According to r²SCAN, an H atom (neighbours Ga at 1.57 Å (which has 4 O); nearest O at 2.43 and 2.43 Å) at interstitial H (charge -1; as H on metal; nearest metals Ga at 1.6 Å, Ga at 2.3 Å, Ga at 2.4 Å, Ga at 2.8 Å and Ga at 3.0 Å) in amorphous In-Ga oxide (In:Ga = 1:5) (remark: such values missed their lab check, which had only other elements; a learned potential made the glass; usually not the lowest form at this charge) has a ²H C_Q of 0.068 MHz and an EFG asymmetry parameter η of 0.30.

At the LAK on r²SCAN geometries level, an H atom (neighbours Ga at 1.57 Å (which has 3 O), Ga at 1.85 Å (3 O); nearest O at 2.51 and 2.72 Å; H at 2.08 Å) at an O vacancy holding two H (charge 0; as two H on metals; the missing O was bonded to 2 Ga and 1 Zn; nearest metals Ga at 1.7 Å, Ga at 2.0 Å, Zn at 2.4 Å, Zn at 3.0 Å and Zn at 3.3 Å) in amorphous GaZnO_x (Ga/Zn = 1/1) (remark: such values missed their lab check, which had only other elements; a learned potential made the glass) shows a ²H C_Q of 0.105 MHz and an EFG asymmetry parameter η of 0.06.

According to HSE06 on r²SCAN geometries, an H atom (of a hydroxyl; nearest O at 0.984 and 1.89 Å; its O has Ga at 1.91 Å (which has 4 O), Zn at 2.02 Å (4 O)) at interstitial H (charge +1; as a hydroxyl; nearest metals Ga at 2.5 Å, Zn at 2.5 Å, Zn at 2.8 Å, Ga at 3.0 Å and Zn at 3.3 Å) in amorphous GaZnO_x (Ga/Zn = 1/2) (remark: such values missed their lab check, which had only other elements; a learned potential made the glass; includes a lasting rearrangement of the glass) has a ²H C_Q of 0.236 MHz and an EFG asymmetry parameter η of 0.11.

According to LAK on r²SCAN geometries, an H atom (of a hydroxyl; nearest O at 0.993 and 1.73 Å; its O has Zn at 2.04 Å (which has 5 O), Zn at 2.15 Å (3 O), In at 2.51 Å (6 O)) at interstitial H (charge -1; as a hydroxyl; nearest metals Zn at 2.2 Å, Zn at 2.4 Å, Zn at 2.5 Å, In at 3.0 Å and In at 3.1 Å) in amorphous oxide with a metal composition of In:Ga:Zn = 3:2:1 (remark: such values missed their lab check, which had only other elements; a learned potential made the glass; the structure isn't a minimum in HSE06; it may ionize in a larger cell; metals trap two of the electrons, and in HSE06 such forms are almost never as stable as charge +1) has a ²H C_Q of 0.214 MHz and an EFG asymmetry parameter η of 0.09.

At the HSE06 on r²SCAN geometries level, an H atom (neighbours Ga at 1.68 Å (which has 4 O), Ga at 1.79 Å (4 O); nearest O at 2.43 and 2.60 Å) at an O vacancy holding two H (charge +2; as one H on metal and a hydroxyl; the missing O was bonded to 3 Ga; nearest metals Ga at 1.9 Å, Ga at 2.0 Å, Ga at 2.1 Å, Zn at 3.0 Å and Ga at 3.1 Å) in amorphous GaZnO_x (Ga/Zn = 5/1) (remark: such values missed their lab check, which had only other elements; a learned potential made the glass) shows a ²H C_Q of 0.073 MHz and an EFG asymmetry parameter η of 0.36.

At the LAK on r²SCAN geometries level, an H atom (neighbours Zn at 1.84 Å (which has 3 O), In at 1.87 Å (4 O), Zn at 2.20 Å (4 O); nearest O at 2.56 and 2.62 Å) at an O vacancy holding one H (charge +1; as H on metal; the missing O was bonded to 1 In and 3 Zn; nearest metals In at 1.8 Å, Zn at 2.1 Å, Zn at 2.2 Å, Zn at 2.2 Å and In at 3.3 Å) in amorphous InZnO_x (In/Zn = 1/3) (remark: such values missed their lab check, which had only other elements; a learned potential made the glass) shows a ²H C_Q of 0.041 MHz and an EFG asymmetry parameter η of 0.67.

At the r²SCAN level, an H atom (neighbours Zn at 1.57 Å (which has 2 O), In at 2.09 Å (4 O); nearest O at 2.77 and 2.82 Å) at an O vacancy with one H 3.7 Å away (charge -1; as H on metal; the missing O was bonded to 1 In and 2 Zn; the metals nearest to the vacant site are In at 1.7 Å, Zn at 1.8 Å, Zn at 1.9 Å, Zn at 2.5 Å and Zn at 3.2 Å) in InGaZnO4 (amorphous, low density, 5.24 g/cm³) (remark: such values missed their lab check, which had only other elements; a learned potential made the glass; metals trap two of the electrons, and in HSE06 such forms are almost never as stable as charge +1) shows a ²H C_Q of 0.065 MHz and an EFG asymmetry parameter η of 0.26.

At the r²SCAN level, an H atom (of a hydroxyl; nearest O at 1.007 and 1.62 Å; its O has In at 2.12 Å (which has 6 O), In at 2.18 Å (6 O)) at interstitial H (charge -1; as a hydroxyl; nearest metals In at 2.5 Å, In at 2.7 Å, In at 2.8 Å, In at 2.8 Å and In at 3.1 Å) in amorphous InZnO_x (In/Zn = 1/1) (remark: such values missed their lab check, which had only other elements; a learned potential made the glass; it may ionize in a larger cell; metals trap two of the electrons, and in HSE06 such forms are almost never as stable as charge +1) shows a ²H C_Q of 0.177 MHz and an EFG asymmetry parameter η of 0.09.

According to LAK on r²SCAN geometries, an H atom (of a hydroxyl; nearest O at 0.966 and 2.72 Å; its O has Zn at 2.07 Å (which has 3 O), In at 2.24 Å (6 O), Zn at 2.25 Å (5 O)) at interstitial H (charge -1; as a hydroxyl; nearest metals Zn at 2.6 Å, Zn at 2.7 Å, In at 2.7 Å, Ga at 3.0 Å and Zn at 3.2 Å) in amorphous oxide with a metal composition of In:Ga:Zn = 2:1:2 (remark: such values missed their lab check, which had only other elements; a learned potential made the glass; it may ionize in a larger cell; metals trap two of the electrons, and in HSE06 such forms are almost never as stable as charge +1; includes a lasting rearrangement of the glass) has a ²H C_Q of 0.306 MHz and an EFG asymmetry parameter η of 0.04.

According to HSE06 on r²SCAN geometries, an H atom (of a hydroxyl; nearest O at 1.004 and 1.56 Å; its O has Zn at 1.97 Å (which has 4 O), In at 2.14 Å (6 O)) at interstitial H (charge -1; as a hydroxyl; nearest metals Zn at 2.3 Å, In at 2.5 Å, Zn at 2.6 Å, In at 2.8 Å and In at 2.8 Å) in amorphous oxide with a metal composition of In:Ga:Zn = 2:1:3 (remark: such values missed their lab check, which had only other elements; a learned potential made the glass; it may ionize in a larger cell; metals trap two of the electrons, and in HSE06 such forms are almost never as stable as charge +1) has a ²H C_Q of 0.181 MHz and an EFG asymmetry parameter η of 0.14.

According to HSE06 on r²SCAN geometries, an H atom (neighbours Ga at 1.58 Å (which has 3 O), Zn at 2.10 Å (4 O); nearest O at 2.49 and 2.60 Å) at interstitial H (charge -1; as H on metal; nearest metals Ga at 1.6 Å, Zn at 2.1 Å, Zn at 2.8 Å, Ga at 2.9 Å and Zn at 3.5 Å) in amorphous GaZnO_x (Ga/Zn = 2/1) (remark: such values missed their lab check, which had only other elements; a learned potential made the glass; usually not the lowest form at this charge; includes a lasting rearrangement of the glass) has a ²H C_Q of 0.069 MHz and an EFG asymmetry parameter η of 0.16.

According to LAK on r²SCAN geometries, an H atom (of a hydroxyl; nearest O at 1.022 and 1.49 Å; its O has Ga at 1.99 Å (which has 5 O), Ga at 2.01 Å (6 O), In at 2.31 Å (6 O)) at interstitial H (charge +1; as a hydroxyl; nearest metals Ga at 2.4 Å, Ga at 2.4 Å, Ga at 2.4 Å, In at 2.8 Å and In at 2.9 Å) in amorphous In-Ga oxide (In:Ga = 2:1) (remark: such values missed their lab check, which had only other elements; a learned potential made the glass) has a ²H C_Q of 0.137 MHz and an EFG asymmetry parameter η of 0.12.

According to LAK on r²SCAN geometries, an H atom (neighbours Zn at 1.92 Å (which has 4 O), In at 1.95 Å (5 O), In at 2.11 Å (5 O); nearest O at 2.39 and 2.39 Å) at interstitial H (charge -1; as H on metal; nearest metals Zn at 1.9 Å, In at 1.9 Å, In at 2.1 Å, In at 3.1 Å and In at 3.2 Å) in amorphous oxide with a metal composition of In:Ga:Zn = 3:1:1 (remark: such values missed their lab check, which had only other elements; a learned potential made the glass; usually not the lowest form at this charge; includes a lasting rearrangement of the glass) has a ²H C_Q of -0.028 MHz and an EFG asymmetry parameter η of 0.63.

At the HSE06 on r²SCAN geometries level, an H atom (neighbours Zn at 1.58 Å (which has 2 O), Ga at 1.83 Å (4 O); nearest O at 2.31 and 2.37 Å) at an O vacancy with one H 2.6 Å away (charge -1; as H on metal; the missing O was bonded to 1 Ga and 3 Zn; the metals nearest to the vacant site are Ga at 1.5 Å, Zn at 1.7 Å, Zn at 1.8 Å, Zn at 3.0 Å and Ga at 3.3 Å) in amorphous oxide with a metal composition of In:Ga:Zn = 1:3:2 (remark: such values missed their lab check, which had only other elements; a learned potential made the glass; metals trap two of the electrons, and in HSE06 such forms are almost never as stable as charge +1) shows a ²H C_Q of 0.080 MHz and an EFG asymmetry parameter η of 0.20.

At the LAK on r²SCAN geometries level, an H atom (neighbours Ga at 1.77 Å (which has 5 O), In at 1.87 Å (5 O), Ga at 2.16 Å (4 O); nearest O at 2.33 and 2.46 Å) at interstitial H (charge -1; as H on metal; nearest metals Ga at 1.8 Å, In at 1.9 Å, Ga at 2.2 Å, Ga at 3.2 Å and Ga at 3.3 Å) in amorphous oxide with a metal composition of In:Ga:Zn = 1:4:1 (remark: such values missed their lab check, which had only other elements; a learned potential made the glass; usually not the lowest form at this charge; includes a lasting rearrangement of the glass) shows a ²H C_Q of 0.067 MHz and an EFG asymmetry parameter η of 0.41.

At the HSE06 on r²SCAN geometries level, an H atom (neighbours Zn at 1.77 Å (which has 3 O), Zn at 1.79 Å (3 O), Zn at 1.89 Å (3 O); nearest O at 2.66 and 2.83 Å) at an O vacancy holding one H (charge +1; as H on metal; the missing O was bonded to 4 Zn; nearest metals Zn at 1.9 Å, Zn at 1.9 Å, Zn at 2.1 Å, Zn at 2.6 Å and Zn at 3.2 Å) in amorphous InZnO_x (In/Zn = 1/5) (remark: such values missed their lab check, which had only other elements; a learned potential made the glass; the sign means little, as η is near 1) shows a ²H C_Q of -0.035 MHz and an EFG asymmetry parameter η of 0.95.

At the r²SCAN level, an H atom (neighbours Zn at 1.56 Å (which has 3 O), In at 2.35 Å (6 O); nearest O at 2.66 and 2.67 Å) at interstitial H (charge -1; as H on metal; nearest metals Zn at 1.6 Å, In at 2.4 Å, Ga at 2.9 Å, In at 3.0 Å and In at 3.0 Å) in amorphous In-Ga-Zn oxide (In:Ga:Zn = 4:1:1) (remark: such values missed their lab check, which had only other elements; a learned potential made the glass; usually not the lowest form at this charge) shows a ²H C_Q of 0.064 MHz and an EFG asymmetry parameter η of 0.20.

According to r²SCAN, an H atom (neighbours Ga at 1.55 Å (which has 3 O); nearest O at 2.73 and 2.77 Å) at an O vacancy holding one H (charge +1; as H on metal; the missing O was bonded to 1 In and 2 Ga; nearest metals Ga at 1.6 Å, Ga at 2.8 Å, In at 2.8 Å, In at 2.9 Å and Zn at 3.2 Å) in amorphous oxide with a metal composition of In:Ga:Zn = 1:2:1 (remark: such values missed their lab check, which had only other elements; a learned potential made the glass) has a ²H C_Q of 0.078 MHz and an EFG asymmetry parameter η of 0.09.

According to LAK on r²SCAN geometries, an H atom (neighbours Zn at 1.66 Å (which has 3 O), Zn at 1.71 Å (3 O); nearest O at 2.60 and 2.64 Å) at an O vacancy holding one H (charge -1; as H on metal; the missing O was bonded to 1 In, 1 Ga and 2 Zn; nearest metals Ga at 1.5 Å, Zn at 1.9 Å, In at 2.0 Å, Zn at 2.7 Å and Zn at 2.8 Å) in amorphous In-Ga-Zn oxide (In:Ga:Zn = 5:1:6) (remark: such values missed their lab check, which had only other elements; a learned potential made the glass; it may ionize in a larger cell; metals trap two of the electrons, and in HSE06 such forms are almost never as stable as charge +1) has a ²H C_Q of 0.067 MHz and an EFG asymmetry parameter η of 0.40.

At the LAK on r²SCAN geometries level, an H atom (neighbours In at 1.83 Å (which has 5 O), In at 1.96 Å (5 O); nearest O at 2.52 and 2.53 Å) at an O vacancy with one H 3.3 Å away (charge -1; as H on metal; the missing O was bonded to 3 In; the metals nearest to the vacant site are In at 1.4 Å, In at 1.9 Å, In at 2.3 Å, In at 3.1 Å and In at 3.8 Å) in a-In2O3 (remark: such values missed their lab check, which had only other elements; a learned potential made the glass; metals trap two of the electrons, and in HSE06 such forms are almost never as stable as charge +1) shows a ²H C_Q of 0.066 MHz and an EFG asymmetry parameter η of 0.23.

According to HSE06 on r²SCAN geometries, an H atom (of a hydroxyl; nearest O at 1.007 and 1.53 Å; its O has Ga at 2.09 Å (which has 5 O), In at 2.23 Å (5 O), In at 2.35 Å (6 O)) at interstitial H (charge +1; as a hydroxyl; nearest metals Ga at 2.3 Å, In at 2.4 Å, In at 2.6 Å, Ga at 2.7 Å and In at 2.9 Å) in amorphous InGaO_x (In/Ga = 1/2) (remark: such values missed their lab check, which had only other elements; a learned potential made the glass) has a ²H C_Q of 0.168 MHz and an EFG asymmetry parameter η of 0.12.

At the r²SCAN level, an H atom (of a hydroxyl; nearest O at 1.028 and 1.59 Å; its O has In at 2.15 Å (which has 3 O), In at 2.20 Å (6 O)) at interstitial H (charge -1; as a hydroxyl; nearest metals In at 2.6 Å, In at 2.6 Å, In at 2.9 Å, In at 3.2 Å and In at 3.5 Å) in amorphous InGaO_x (In/Ga = 3/1) (remark: such values missed their lab check, which had only other elements; a learned potential made the glass; metals trap two of the electrons, and in HSE06 such forms are almost never as stable as charge +1) shows a ²H C_Q of 0.143 MHz and an EFG asymmetry parameter η of 0.19.

According to LAK on r²SCAN geometries, an H atom (neighbours In at 1.71 Å (which has 3 O); nearest O at 2.25 and 2.52 Å) at interstitial H (charge -1; as H on metal; nearest metals In at 1.7 Å, In at 2.5 Å, In at 3.1 Å, In at 3.3 Å and In at 3.4 Å) in amorphous In-Zn oxide (In:Zn = 5:1) (remark: such values missed their lab check, which had only other elements; a learned potential made the glass; usually not the lowest form at this charge; includes a lasting rearrangement of the glass) has a ²H C_Q of 0.075 MHz and an EFG asymmetry parameter η of 0.04.

According to LAK on r²SCAN geometries, an H atom (of a hydroxyl; nearest O at 0.984 and 1.88 Å; its O has Zn at 1.97 Å (which has 4 O), Zn at 2.06 Å (3 O), Zn at 2.36 Å (5 O)) at interstitial H (charge -1; as a hydroxyl; nearest metals Zn at 2.5 Å, Zn at 2.6 Å, Zn at 2.7 Å, Zn at 2.8 Å and Zn at 2.9 Å) in amorphous GaZnO_x (Ga/Zn = 1/5) (remark: such values missed their lab check, which had only other elements; a learned potential made the glass; metals trap two of the electrons, and in HSE06 such forms are almost never as stable as charge +1; includes a lasting rearrangement of the glass) has a ²H C_Q of 0.237 MHz and an EFG asymmetry parameter η of 0.06.

According to HSE06 on r²SCAN geometries, an H atom (neighbours Zn at 1.70 Å (which has 3 O), In at 1.93 Å (4 O); nearest O at 2.88 and 2.98 Å) at an O vacancy holding one H (charge +1; as H on metal; the missing O was bonded to 1 In and 2 Zn; nearest metals Zn at 1.9 Å, In at 1.9 Å, Zn at 2.4 Å, In at 3.4 Å and In at 3.5 Å) in amorphous In-Zn oxide (In:Zn = 2:1) (remark: such values missed their lab check, which had only other elements; a learned potential made the glass) has a ²H C_Q of 0.071 MHz and an EFG asymmetry parameter η of 0.11.

At the LAK on r²SCAN geometries level, an H atom (of a hydroxyl; nearest O at 0.968 and 2.57 Å; its O has Zn at 2.02 Å (which has 4 O), In at 2.31 Å (6 O), In at 2.33 Å (6 O)) at an O vacancy holding two H (charge +2; as one H on metal and a hydroxyl; the missing O was bonded to 2 Ga and 1 Zn; nearest metals Ga at 1.8 Å, Zn at 1.9 Å, Ga at 2.8 Å, Ga at 3.2 Å and In at 3.5 Å) in amorphous oxide with a metal composition of In:Ga:Zn = 10:1:1 (remark: such values missed their lab check, which had only other elements; a learned potential made the glass) shows a ²H C_Q of 0.298 MHz and an EFG asymmetry parameter η of 0.02.

At the LAK on r²SCAN geometries level, an H atom (neighbours In at 1.80 Å (which has 4 O); nearest O at 2.71 and 2.73 Å) at an O vacancy holding two H (charge 0; as two H on metals; the missing O was bonded to 1 In and 3 Zn; nearest metals Zn at 1.9 Å, Zn at 2.0 Å, In at 2.1 Å, Zn at 2.7 Å and Zn at 2.9 Å) in amorphous InZnO_x (In/Zn = 1/2) (remark: such values missed their lab check, which had only other elements; a learned potential made the glass) shows a ²H C_Q of 0.053 MHz and an EFG asymmetry parameter η of 0.04.

According to HSE06 on r²SCAN geometries, an H atom (neighbours In at 1.80 Å (which has 4 O), Ga at 1.92 Å (4 O); nearest O at 2.51 and 2.69 Å; H at 2.05 Å) at an O vacancy holding two H (charge 0; as two H on metals; the missing O was bonded to 2 In and 2 Ga; nearest metals Ga at 2.2 Å, Ga at 2.2 Å, In at 2.3 Å, In at 2.8 Å and In at 3.4 Å) in amorphous InGaO_x (In/Ga = 1/1) (remark: such values missed their lab check, which had only other elements; a learned potential made the glass) has a ²H C_Q of 0.064 MHz and an EFG asymmetry parameter η of 0.15.

At the r²SCAN level, an H atom (of a hydroxyl; nearest O at 1.018 and 1.53 Å; its O has Ga at 1.86 Å (which has 4 O), Zn at 1.97 Å (4 O)) at interstitial H (charge +1; as a hydroxyl; nearest metals Ga at 2.2 Å, Zn at 2.3 Å, Zn at 2.3 Å, Zn at 2.7 Å and Zn at 2.8 Å) in amorphous In-Ga-Zn oxide (In:Ga:Zn = 1:3:6) (remark: such values missed their lab check, which had only other elements; a learned potential made the glass; includes a lasting rearrangement of the glass) shows a ²H C_Q of 0.150 MHz and an EFG asymmetry parameter η of 0.23.

According to HSE06 on r²SCAN geometries, an H atom (neighbours Ga at 1.64 Å (which has 4 O), Ga at 2.13 Å (4 O); nearest O at 2.48 and 2.55 Å) at an O vacancy holding one H (charge -1; as H on metal; the missing O was bonded to 3 Ga; nearest metals Ga at 2.0 Å, Ga at 2.0 Å, Ga at 2.6 Å, Ga at 2.7 Å and Ga at 3.0 Å) in a-Ga2O3 (remark: such values missed their lab check, which had only other elements; a learned potential made the glass; metals trap two of the electrons) has a ²H C_Q of 0.068 MHz and an EFG asymmetry parameter η of 0.04.